First-principles data

1. Ge3Pb2Si [No. 8]: PET-OMAD-S (machine-learned potential) Voigt–Reuss–Hill shear modulus 21.39 GPa, E_VRH 55.87 GPa, Hill-averaged Poisson ratio 0.306, polycrystalline longitudinal elastic wave velocity v_l 3.403 km s⁻¹, speed of sound (shear waves, polycrystal) 1.800 km s⁻¹, θ_D from the mean sound velocity 198.0 K
2. Al2Ir2MgNiZr3 [No. 38]: WC density of states within about 0.2 eV of the Fermi energy 0.656 states/eV per atom
3. BaWS4 [I41/a]: PBE0+SOC V/N 28.9 Å^3/atom
4. Al2AsP [No. 115], at 2 GPa: PET-MAD-S 1.6+D3(BJ) (machine-learned potential) V/N 20.9 Å^3/atom
5. Ag2AsS3 [Imm2]: PBEsol lattice constant a 4.399 Å, lattice parameter b 11.43 Å, lattice parameter c 5.133 Å, crystallographic density D_x 4.976 g/cm3, mean NN distance 2.343 Å
6. BiGa2Rh4SbV4 [No. 82], on the lattice of Nb4Rh4Ga2BiSb: PBEsol frequency of the lowest Γ-point optical mode (negative values denote imaginary frequencies) 65.84 cm^-1
7. Al4P3Sb [No. 4], on the lattice of Al4SbAs3: HSE06 (remark: without LO-TO splitting) highest optical phonon frequency at Γ 409 cm^-1
8. GeNSc2 [No. 194]: HSE06 V/N 15.2 Å^3/atom
9. AuPtRhTi [No. 47], on the lattice of ZrRhPtAu: MS-B86bl (remark: doubtful: the average over energy may be far from the value at the Fermi level itself, and can even change the other way) density of states within about 0.2 eV of the Fermi energy 0.303 states/eV per atom
10. FH2K2Na [No. 63]: vdW-DF-cx (remark: doubtful) hole eff. mass (directional harmonic avg.) 3.073 m_e
11. NbPtTa2 [No. 123]: PET-OMat-S (machine-learned potential) c44 56.26 GPa, Hill-averaged Poisson ratio 0.374, polycrystalline longitudinal elastic wave velocity v_l 4.247 km s⁻¹, speed of sound (shear waves, polycrystal) 1.904 km s⁻¹, θ_D from the mean sound velocity 246.7 K
12. kesterite Ag2SnTe4Zn, +0.75% biaxial strain in the (001) plane: r2SCAN ε_⊥ (normal to the (001) plane) -1.021 %
13. CsH2RbSe2 [No. 6]: AFQMC E_coh 2.763 eV per atom
14. NaHf2N3 [P-3m1]: r2SCAN E_form -1.76 eV per atom
15. CaScCu2Si2 [P-3m1]: MACE-MPA-0 (machine-learned potential) Voigt–Reuss–Hill shear modulus 45.78 GPa, E_VRH 110.8 GPa, c11 165.0 GPa, c12 30.09 GPa, c13 33.84 GPa, c33 78.85 GPa
16. Ni3AgN [Pm-3m], +3% biaxial strain in the (001) plane: PET-OMat-S (machine-learned potential) (remark: without LO-TO splitting) highest optical phonon frequency at Γ 603 cm^-1